DFT results

TiNbRu2 in Fm-3m, (110) surface, 8.7 Å film | WC | vacuum work function: 4.50 eV